Simulation summary

Task: estimate the r²SCAN+D3(BJ) result for Hg3GeO4 in P1 (+1.5% biaxial strain in the (100) plane) (remark: doubtful).
Answer: directionally averaged hole effective mass (harmonic mean) 1.147 m_e

Task: estimate the AK13 result for trigonal TlGaSSe in P3m1.
Answer: directionally averaged hole effective mass (harmonic mean) 0.443 m_e

Task: estimate the GGA-PBEsol result for rhombohedral LiYbSe₂ in R3̄m (remark: 4f levels left out).
Answer: directionally averaged hole effective mass (harmonic mean) 0.608 m_e, VRH shear modulus G 30.83 GPa, E_VRH 76.08 GPa, elastic constant C11 107.2 GPa and elastic constant C12 27.84 GPa

Q: What does r²SCAN give for monoclinic ordered Ga₀.₄Al₀.₆As₀.₂Sb₀.₈ in Cm?
A: The directionally averaged hole effective mass (harmonic mean) is 0.152 m_e.

Q: What does r²SCAN give for chalcopyrite silver aluminum ditelluride (+3% isotropic strain within the (100) plane)?
A: The directionally averaged hole effective mass (harmonic mean) is 0.299 m_e, the E(ε) − E(0) is 8.699 meV per atom and the ⟨σ∥⟩ (tension positive) is 1.488 GPa.

Task: estimate the DFT-LDA result for hexagonal CsSrCO₃F in P6̄m2 (-1% isotropic strain within the (112̄0) plane) (remark: doubtful).
Answer: directionally averaged hole effective mass (harmonic mean) 2.027 m_e

Q: What does DFT-LDA give for trigonal Ca₂SeF₂ in P3̄m1 (fixed Ca₂SF₂ cell) (remark: doubtful)?
A: The directionally averaged hole effective mass (harmonic mean) is 0.799 m_e.

Task: estimate the HSE06+D3 result for monoclinic C₁₀H₈I₂N₂Pt in C2/c (2 GPa) (remark: doubtful).
Answer: directionally averaged hole effective mass (harmonic mean) 2.163 m_e